First-principles data

We ran HSE06 ΔSCF on r2SCAN+rVV10 geometries on an N atom (in C6H16NSi; bonded to 2 C and Si) of reacted SiH3(NiPr2) (split into C6H16NSi (on O) and H (on Hf)) on HfO₂(-111) (monoclinic, clean surface) (coverage 0.76 per nm²) (remark: its lab check passed, but had no case like this; other products may be lower) and found that its N 1s binding energy (referenced to the vacuum level of the adsorbate-free surface, calibrated to one measured line) is 403.65 eV.
When an N atom (in C6H17HfN2; bonded to 2 C and Hf; one of 2 alike) of the adsorbed product of the step O-Hf(NEtMe)3* + H2 → O-HfH(NEtMe)2* + HNEtMe (earlier: Hf(NEtMe)4 binds at O-H and loses NEtMe as HNEtMe) on α-cristobalite SiO2(101) with 4.9 single silanols per nm² (coverage 0.61 per nm²) is calculated with HSE06 ΔSCF on r2SCAN+rVV10 geometries (remark: its lab check passed, but had no case like this; the product may have lower forms), the N 1s binding energy (referenced to the vacuum level of the adsorbate-free surface, calibrated to one measured line) is 402.86 eV.
We ran PBEsol ΔSCF on r2SCAN+rVV10 geometries on a surface N atom (bonded to 3 Si, and to Hf of the adsorbate; 1.2 Å below the adsorbate-free surface's top heavy atom) beside the adsorbed product of the step N-H* + N-Hf(NEtMe)3* → (N)2Hf(NEtMe)2* + HNEtMe (earlier: Hf(NEtMe)4 binds at N-H and loses NEtMe as HNEtMe) on β-Si3N4(0001) with 6.0 NH2 and 6.0 NH per nm² (coverage 0.67 per nm²) (remark: its lab check passed, but had no case like this; the product may have lower forms) and found that its N 1s binding energy (referenced to the vacuum level of the adsorbate-free surface, calibrated to one measured line) is 400.86 eV and its N 1s binding energy shift relative to the substrate peak is 0.31 eV.
When an N atom (bonded to 3 H, and to Ir of the surface) of intact adsorbed NH3 on pristine Ir(111) (coverage 0.98 per nm²) is calculated with r2SCAN ΔSCF on r2SCAN+rVV10 geometries, the nitrogen 1s electron binding energy below the Fermi level after calibration against a single experimental peak is 400.11 eV.